When the band of the C-C stretch of CH3 bonded to C (mixed with the rock of CH3 bonded to C; the 2nd highest in wavenumber of 3 such; one mode per cell) at the reacting site before the step O-H* + O-SiH2(NHtBu)* → (O)2SiH2* + tBuNH2 (earlier: SiH2(NHtBu)2 binds at O-H and loses NHtBu as tBuNH2) on amorphous InGaZnO4 with 6.9 OH per nm² (1.2 nm² cell) is calculated with rev-vdW-DF2 (remark: not checked against measurements; one small patch, and a learned potential made the glass), the infrared intensity (per cell, field normal to the surface) is 0.0 km/mol.

When a parallel bilayer of GaSe-type AlS on PtS2 midway between AbC AbbA and AbC BccB stacking (stacking sequence read from the bottom up, capital letters denote anions, lattice-matched by strain) is calculated with rev-vdW-DF2 (remark: not checked against measurements), the energy relative to AbC AbbA stacking is 18.57 meV per unit cell, the interlayer spacing between the facing atomic planes is 3.160 Å and the electrostatic potential step (vacuum above minus below) is 181.5 mV.

We ran rev-vdW-DF2 on the surface dissociation step CH3CNHCH2* + * → CH3CNHCH* + H* on Co/Si-terminated CoSi2(110) and found that its C-H distance in the transition state (breaking bond) is 1.66 Å, its magnitude of the transition state's imaginary frequency (rigid slab) is 694 cm-1, its net Bader charge on the adsorbate in the transition state is -1.27 e and its zero-point correction to the forward barrier is -0.18 eV.

We ran r2SCAN+rVV10 on the etch step (*Ge)(*GeH)2Ge• + C2F6(g) → (*Ge)(*GeH)2GeF + CF3(CF2)(g) (the dangling bond taking F from C2F6) on H-Ge(110) surface with each top Ge atom singly terminated (1.36 nm² surface cell) and found that its Ge-F distance at the transition state (a bond that the reaction forms) is 2.12 Å, its F-C distance at the transition state (a bond that the reaction breaks) is 1.76 Å and its lower bound on the transition state's imaginary frequency is 605 cm-1.

When an Al atom (bonded to 3 Cl, and to O of the surface) of intact adsorbed AlCl3 on fully dehydroxylated α-quartz SiO2(0001) face with surface siloxane bridges (at a coverage of 0.70/nm²) is calculated with r2SCAN on r2SCAN+rVV10 geometries, the Bader charge of Al (ground state) is 2.40 e, the Bader charge of Al (with the core hole, counting its charge) is 2.60 e and the adsorbate's gain of Bader electrons with the core hole (which overstates the charge transfer) is 0.13.

When O diffusion along the coincidence interface of Mo(110) with N-terminated wurtzite AlN(000-1) (6:5 coincidence cell, rotation angle 19.5°, AlN strained by 1.4% and -0.6%) is calculated with DFT-PBEsol (remark: the same calculation in r2SCAN missed its lab check; an idealized interface; the path in the bulk is nearly flat, and its top is unsure), the activation energy in the easiest direction minus the bulk's is 2.05 eV and the activation energy in the easiest direction minus the bulk's, plus the segregation energy is -0.24 eV.

When gallium and yttrium co-doped AlN, hexagonal BN-like polymorph with planarity enforced, 12.5% and 12.5% of cation sites respectively (cell and ions relaxed to zero stress, single Al36Ga6Y6N48 SQS cell) is calculated with DFT (LDA) (remark: not checked against measurements), the lattice constant a is 3.371 Å and the lattice constant c is 4.282 Å.

When the reaction F* + H* → HF(g) (recombinative desorption) at facing atoms of two dimer rows (Ge-F and Ge-H) on otherwise hydrogen-terminated Si(001)-2×1 surface (2.36 nm² supercell) is calculated with RPBE//r2SCAN+rVV10 (remark: not checked against measurements; a state with two lone dangling bonds may have a lower, spin-polarized form), the reaction energy (to the separated products) is 1.76 eV, the reaction energy (to the adsorbed products, before desorption) is 1.62 eV and the desorption energy of the gaseous product is 0.14 eV.

When the reaction Si-O + H2S → Si-SH + H-O of one molecule with one Si-O bond in H-free amorphous silicon oxycarbide with 9 at.% C (Si42C10O64 model) (local geometry of one site picked for low-energy transition and final states: 1.67 Å bond from the attacked Si (4 O ligands) to the leaving O (bound to 2 Si, 133° apart)) is calculated with r2SCAN on r2SCAN+rVV10 geometries (remark: the same calculation in r2SCAN+rVV10 missed its lab check on reaction energies; the glass is a bond-switching model), the reaction energy (from the free gas and the empty glass, negative if favourable) is -0.63 eV.

When Pt_i in a-SiCN:H ([H] = 39 at.%) (charge q = +2, EF − E_VBM = Eg/2, mean of the per-cell minimum-energy sites) is calculated with DFT (r2SCAN) (remark: not checked against measurements; the glass is a bond-switching model; the glass settled further in some cells), the solution energy (against bulk Pt) is 3.81 eV and the solution energy (against a free Pt atom) is -1.86 eV.

When a Ga atom (bonded to 4 O and 1 H; to 4 O without the defect; 1.92 Å from the defect) at interstitial H (charge -1; as H on metal; nearest metals Zn at 1.7 Å, Ga at 1.9 Å, Zn at 2.1 Å, Ga at 2.4 Å and Zn at 2.9 Å) in amorphous InGaZnO_x (In/Ga/Zn molar ratio 1/3/6) is calculated with LAK on r2SCAN geometries (remark: such values missed their lab check; a learned potential made the glass; usually not the lowest form at this charge), the quadrupole coupling C_Q of ⁷¹Ga is -14.7 MHz.

We ran DFT (r2SCAN) on Al on Hf's site in HfZrO4 (space group Pc) (polar orthorhombic phase, Hf and Zr in alternate (001) planes, charge -1, C1 symmetry, atom: the defect's Al, with 6 O as neighbours) and found that its on-site force constant (stiffest axis, with all other atoms held) is 13.9 eV/Å², its on-site force constant (middle axis, with all other atoms held) is 11.0 eV/Å² and its on-site force constant (softest axis, with all other atoms held) is 10.7 eV/Å².